Simulation summary

| compound | case | theory | remark | result |
|---|---|---|---|---|
| reaction Co(CH3CH(CH3)NCHCNCH(CH3)CH3)(iPr-dad)* → Co(iPr-dad)* + CH3CH(CH3)NCHCNCH(CH3)CH3* on Co/Si-terminated CoSi(100) | iPr-dad: 1,4-diisopropyl-1,4-diazabutadiene | harmonic transition-state theory on RPBE//rev-vdW-DF2 | the saddle has no imaginary mode on a rigid slab; close to its periodic image, so may depend on the cell's size; the barrier may be too low, as DFT didn't follow the whole path | log10 of the forward rate constant in s⁻¹ (200 °C) 2.7; log10 of the forward rate constant in s⁻¹ (300 °C) 4.5; log10 of the forward rate constant in s⁻¹ (400 °C) 5.8; log10 of the backward rate constant in s⁻¹ (300 °C, per site at unit coverages) -3.1 |
| the reaction AlH2* → AlH* + H* on Al-terminated θ-CuAl2(001) | - | harmonic transition-state theory on RPBE//rev-vdW-DF2 | the saddle is mainly another motion than the bond's breaking | log10 of the forward rate constant in s⁻¹ (200 °C) 8.8; log10 of the forward rate constant in s⁻¹ (300 °C) 9.6; log10 of the forward rate constant in s⁻¹ (400 °C) 10.2; log10 of the backward rate constant in s⁻¹ (300 °C, per site at unit coverages) 10.2 |
| reaction AlCpI2* → AlI2* + (Cp)* on Al/Sc-terminated Al3Sc(111) | - | harmonic transition-state theory on RPBE//rev-vdW-DF2 | - | log10 of the forward rate constant in s⁻¹ (200 °C) 11.0; log10 of the forward rate constant in s⁻¹ (300 °C) 11.3; log10 of the forward rate constant in s⁻¹ (400 °C) 11.5; log10 of the backward rate constant in s⁻¹ (300 °C, per site at unit coverages) 7.5; log10 of the reaction probability per collision from the gas (300 °C) 0.0 |
| elementary step CH3I* + * → CH3* + I* on Mo(110) | - | harmonic transition-state theory on rev-vdW-DF2 | this method missed its lab check on barriers | log10 of the forward rate constant in s⁻¹ (200 °C) 10.7; log10 of the forward rate constant in s⁻¹ (300 °C) 11.1; log10 of the forward rate constant in s⁻¹ (400 °C) 11.4; log10 of the backward rate constant in s⁻¹ (300 °C, per site at unit coverages) -7.9; log10 of the reaction probability per collision from the gas (300 °C) 0.0 |
| reaction Ru(cymene)(tmm)* → Ru(tmm)* + cymene* on Ru(0001) | cymene: p-cymene, tmm: trimethylenemethane | harmonic transition-state theory on RPBE//rev-vdW-DF2 | DFT didn't follow the whole path; the saddle is mainly another motion than the bond's breaking; the reactant is unbound in this method, so this means little | log10 of the forward rate constant in s⁻¹ (200 °C) 6.1; log10 of the forward rate constant in s⁻¹ (300 °C) 7.2; log10 of the forward rate constant in s⁻¹ (400 °C) 8.1 |
| CH3CH2CH3* dissociation to CH3CH2CH2* + H* on Ni-terminated δ-Ni2Si(100) (cell axes ordered b < a < c) | - | harmonic transition-state theory on rev-vdW-DF2 | this method missed its lab check on barriers | log10 of the forward rate constant in s⁻¹ (200 °C) 5.1; log10 of the forward rate constant in s⁻¹ (300 °C) 6.5; log10 of the forward rate constant in s⁻¹ (400 °C) 7.4; log10 of the backward rate constant in s⁻¹ (300 °C, per site at unit coverages) 9.5; log10 of the reaction probability per collision from the gas (300 °C) -4.9 |
| Al(CH3CH(CH2)CH3)Cl* → Al(CH3CH(CH2)CH3)* + Cl* on the Al/Ir-terminated IrAl(110) surface | - | harmonic transition-state theory on RPBE//rev-vdW-DF2 | - | log10 of the forward rate constant in s⁻¹ (200 °C) 9.8; log10 of the forward rate constant in s⁻¹ (300 °C) 10.2; log10 of the forward rate constant in s⁻¹ (400 °C) 10.6; log10 of the backward rate constant in s⁻¹ (300 °C, per site at unit coverages) 11.0 |
| reaction Ti(N(CH3)2)2(NH2)* → Ti(HN(CH3)2)(N(CH3)2)(NH)* on N/Ti-terminated TiN(100) | - | harmonic transition-state theory on rev-vdW-DF2 | this method missed its lab check on barriers | log10 of the forward rate constant in s⁻¹ (200 °C) -1.4; log10 of the forward rate constant in s⁻¹ (300 °C) 1.2; log10 of the forward rate constant in s⁻¹ (400 °C) 2.9; log10 of the backward rate constant in s⁻¹ (300 °C) 7.4 |
| the reaction H2* → 2 H* on Si-terminated tetragonal MoSi2(112) precovered with 16.9 Si per nm² | 1.24 nm² cell | harmonic transition-state theory on optB88-vdW//rev-vdW-DF2 | the same calculation in rev-vdW-DF2 missed its lab check on clean surfaces' barriers; the surface itself rearranges; the layer rearranges into a lower form than its reference; the layer has a lower arrangement that the search missed; counts from the reactant's rearranged layer | log10 of the forward rate constant in s⁻¹ (200 °C) 3.1; log10 of the forward rate constant in s⁻¹ (300 °C) 4.3; log10 of the forward rate constant in s⁻¹ (400 °C) 5.2; log10 of the backward rate constant in s⁻¹ (300 °C, per site at unit coverages) -5.1 |
| the reaction CHNH* → HCN* + H* on Si/Ti-terminated C54-TiSi2(131) (axes a < b < c) | - | harmonic transition-state theory on optB88-vdW//rev-vdW-DF2 | the same calculation in rev-vdW-DF2 missed its lab check on barriers | log10 of the forward rate constant in s⁻¹ (200 °C) 3.5; log10 of the forward rate constant in s⁻¹ (300 °C) 5.2; log10 of the forward rate constant in s⁻¹ (400 °C) 6.4 |
| the reaction PF2* → PF* + F* on Ir(111) | - | harmonic transition-state theory on RPBE//rev-vdW-DF2 | - | log10 of the forward rate constant in s⁻¹ (200 °C) 1.5; log10 of the forward rate constant in s⁻¹ (300 °C) 3.5; log10 of the forward rate constant in s⁻¹ (400 °C) 4.9; log10 of the backward rate constant in s⁻¹ (300 °C, per site at unit coverages) 8.4 |
| conversion of Ti(CH3C(CH2)CH3)I3* to TiI3* plus CH3C(CH2)CH3* on the Al3Ti(110) slab terminated by aluminum | - | harmonic transition-state theory on rev-vdW-DF2 | this method missed its lab check on barriers; the saddle has no imaginary mode on a rigid slab | log10 of the forward rate constant in s⁻¹ (200 °C) 10.3; log10 of the forward rate constant in s⁻¹ (300 °C) 10.8; log10 of the forward rate constant in s⁻¹ (400 °C) 11.2; log10 of the backward rate constant in s⁻¹ (300 °C, per site at unit coverages) 7.1 |
| SiH4(ads) → SiH3(ads) + H(ads) on Si-terminated NbSi2(10-12) | - | harmonic transition-state theory on r2SCAN+rVV10//rev-vdW-DF2 | the same calculation in rev-vdW-DF2 missed its lab check on barriers | log10 of the forward rate constant in s⁻¹ (200 °C) 13.0; log10 of the forward rate constant in s⁻¹ (300 °C) 13.1; log10 of the forward rate constant in s⁻¹ (400 °C) 13.1; log10 of the backward rate constant in s⁻¹ (300 °C, per site at unit coverages) 7.6; log10 of the reaction probability per collision from the gas (300 °C) 0.0 |
| SiH2F(ads) → SiHF(ads) + H(ads) on Si-terminated CoSi2(111) | - | harmonic transition-state theory on rev-vdW-DF2 | this method missed its lab check on barriers | log10 of the forward rate constant in s⁻¹ (200 °C) 11.0; log10 of the forward rate constant in s⁻¹ (300 °C) 11.2; log10 of the forward rate constant in s⁻¹ (400 °C) 11.4; log10 of the backward rate constant in s⁻¹ (300 °C, per site at unit coverages) 8.1 |
| SiH4* ⟶ SiH3* + H* at the Si-terminated (011) facet of RhSi (MnP structure type, lattice constants b < a < c) | - | harmonic transition-state theory on r2SCAN+rVV10//rev-vdW-DF2 | the same calculation in rev-vdW-DF2 missed its lab check on barriers | log10 of the forward rate constant in s⁻¹ (200 °C) 11.8; log10 of the forward rate constant in s⁻¹ (300 °C) 12.0; log10 of the forward rate constant in s⁻¹ (400 °C) 12.2; log10 of the backward rate constant in s⁻¹ (300 °C, per site at unit coverages) 2.9; log10 of the reaction probability per collision from the gas (300 °C) 0.0 |
| the reaction Cu(hfac)2* + O* → Cu(CF3C(O)CC(CF3)O)(hfac)* + OH* on Cu(111) | hfac: hexafluoroacetylacetonate | harmonic transition-state theory on r2SCAN+rVV10//rev-vdW-DF2 | the same calculation in rev-vdW-DF2 missed its lab check on barriers | log10 of the forward rate constant in s⁻¹ (200 °C, per site at unit coverages) 6.7; log10 of the forward rate constant in s⁻¹ (300 °C, per site at unit coverages) 7.8; log10 of the forward rate constant in s⁻¹ (400 °C, per site at unit coverages) 8.6; log10 of the backward rate constant in s⁻¹ (300 °C, per site at unit coverages) 3.9 |